Calculated properties

| Formula | Symmetry | Case | Theory | Remark | Result | lab value |
|---|---|---|---|---|---|---|
| KCuZrS$_3$ | #63 | - | HSE06, on the structure from r²SCAN | - | electronic permittivity in HSE06 6.29 | - |
| GeAs$_4$Te$_7$ | #164 | - | r²SCAN+D4 | - | density 6.26 g/cm³; energy above competing phases 27 meV/atom | - |
| Ni$_5$Zn$_2$Sn | #139 | - | the bands' velocities (r²SCAN, with PBEsol's spin-orbit correction) | - | plasma energy in r2SCAN 4.83 eV | - |
| rhombohedral LaOF | R-3m | - | TASK | - | calculated excess of the least direct gap over the band gap in TASK 0.00 eV | - |
| NaZn$_2$GaSe$_4$ | #121 | - | HSE06 | - | calculated band gap 2.38 eV | - |
| Ca$_3$PbSe$_4$ | #47 | - | HSEsol | - | net magnetic moment 0.00 μB/atom | - |
| SrZnMn(PO4)2 | P-1 | (-111) surface | r²SCAN+U | - | surface energy 0.55 J/m2 | - |
| Ba2Si3O8 | P21/c | - | r2SCAN | - | bulk modulus 64 GPa | - |
| NiRhTeO$_6$ | #102 | - | r²SCAN+U | without scattering by spins | lattice thermal conductivity along a at 300 K by the Boltzmann equation in r2SCAN+U 25.46 W/(m K); lattice thermal conductivity along b at 300 K by the Boltzmann equation in r2SCAN+U 25.46 W/(m K); lattice thermal conductivity along c at 300 K by the Boltzmann equation in r2SCAN+U 35.05 W/(m K); lattice thermal conductivity in its best direction at 300 K by the Boltzmann equation in r2SCAN+U 35.05 W/(m K); mean lattice thermal conductivity with one isotope of each element at 300 K by the Boltzmann equation in r2SCAN+U 29.44 W/(m K) | - |
| SrLa$_2$O$_4$ | #227 | temperature: 900, carriers: electrons, doping: 19 | r2SCAN | - | ratio of the best axis's peak power factor with electrons at 900 K by AMSET to the worst axis's at that doping 1.0; peak figure of merit with electrons at 900 K for an assumed lattice 0.28; electrons' deformation potential 2.3 eV; electronic permittivity, as AMSET was given it 3.6; static permittivity, as AMSET was given it 16.8; polar phonon's effective energy 59 meV | - |
| BaCuZnF7 | P21/c | - | r²SCAN+U | - | volume 12.8 Å³/atom | - |
| Y$_3$IrO$_6$ | #148 | - | r2SCAN | - | net magnetic moment 0.00 μB/atom | - |
| cubic mercury(II) telluride | #216 | NSP calculation | r²SCANh | - | formation energy -0.24 eV/atom | HgTe (F-43m): formation enthalpy -33.9 kJ/mol (298 K) |
| SrTi(BO$_3$)$_2$ | #148 | - | HSE06 | - | net magnetic moment 0.00 μB/atom | - |
| Ca6BiO8 | Fm-3m | - | r2SCAN | - | net magnetic moment 0.00 μB/atom | - |
| Tl2SeBr4 | I4/mmm | - | HSEsol | - | calculated band gap 2.21 eV | - |
| Zr$_3$N$_2$ | #167 | (10$\bar{1}$0) facet | r²SCAN+rVV10 | - | work function 3.39 eV | - |
| palladium(IV) oxide | #136 | (210) facet | r2SCAN | - | surface energy 1.23 J/m2 | - |
| ordered Hf$_{0.8}$Ti$_{0.2}$C | #166 | compare: mixture | RPBE against the same mixture relaxed again | - | energy in RPBE above the mixture of its competing phases 27 meV per atom | - |
| TaNiGe | Pnma | - | the Boltzmann equation for a metal (on r²SCAN's electron-phonon coupling, with PBEsol's spin-orbit correction) | - | mean free path of electrons at 300 K in r2SCAN, with any correction for spin-orbit coupling 3.6 nm; phonon-limited resistivity at 300 K 58.70 μΩ cm; resistivity at 300 K of a square wire 8 nm wide in r2SCAN, with any correction for spin-orbit coupling 58.9 μΩ cm; Drude lifetime of the electrons at 300 K in r2SCAN, with any correction for spin-orbit coupling 10.7 fs; ratio of the highest to the lowest resistivity by direction in r2SCAN, with any correction for spin-orbit coupling 1.69; phonon-limited resistivity at 300 K along the best direction in r2SCAN, with any correction for spin-orbit coupling 43.04 μΩ cm | - |
| IrGeAs | #31 | - | r2SCAN | - | net magnetic moment 0.00 μB/atom | - |
| Mn4Fe2Ga3 | C2/m | (001) surface | r2SCAN | - | surface energy 1.67 J/m2 | - |
| BaMn$_6$O$_{12}$ | #12 | - | r²SCAN+U | - | volume 11.1 Å³/atom | - |
| NbV$_2$O$_6$ | #1 | - | Boltzmann equation in r²SCAN+U | without scattering by spins | ratio of the best direction's lattice thermal conductivity to the worst's at 300 K by the Boltzmann equation in r2SCAN+U 1.23; lattice thermal conductivity in its worst direction at 300 K by the Boltzmann equation in r2SCAN+U 7.83 W/(m K); mean lattice thermal conductivity at 300 K by the Boltzmann equation in r2SCAN+U 8.84 W/(m K) | - |
| Mg$_4$TeSe$_2$S | #115 | - | r2SCAN | - | volume 27.0 Å³/atom | - |
| TiNb2C2 | R-3m | spin-orbit: if heavy | r²SCAN with the coupling to phonons | - | Sommerfeld coefficient γ in r2SCAN, with any correction for spin-orbit coupling 3.25 mJ/(mol K²) | - |
| Mg2SeS | P-4m2 | - | r2SCAN | - | lattice thermal conductivity along a at 300 K by the Boltzmann equation in r2SCAN 22.04 W/(m K); lattice thermal conductivity along b at 300 K by the Boltzmann equation in r2SCAN 22.04 W/(m K); lattice thermal conductivity along c at 300 K by the Boltzmann equation in r2SCAN 17.10 W/(m K); free path beyond which half of the heat is carried at 300 K by the Boltzmann equation in r2SCAN 99.4 nm; mean lattice thermal conductivity with one isotope of each element at 300 K by the Boltzmann equation in r2SCAN 21.83 W/(m K); share of the heat-carrying phonons' scattering that is by four-phonon collisions at 300 K by the Boltzmann equation in r2SCAN 10.4 % | - |
| KNdGeS$_4$ | #4 | - | r²SCAN+rVV10 | - | volume 25.7 Å³/atom | - |
| Ba$_2$CdTeO$_6$ | #148 | - | r2SCAN | - | density 6.91 g/cm³; energy above competing phases -68 meV/atom; cohesive energy 4.62 eV/atom | - |
| SmAuGa | #62 | - | anisotropic Eliashberg theory in r²SCAN | - | superconducting temperature by anisotropic Eliashberg theory in r2SCAN 1.2 K | - |
| CoNiSi$_4$ | #123 | - | anisotropic Eliashberg theory in r²SCAN | - | superconducting temperature by anisotropic Eliashberg theory in r2SCAN, with any correction for spin-orbit coupling 0.0 K | - |
| ordered Ba$_{0.2}$Sr$_{0.8}$O | #166 | - | BSE on r²SCAN | - | linear dichroism of the O K edge 0.55 Mb; depth of the O K edge's first peak under the conduction band by the Bethe-Salpeter equation -1.8 eV | - |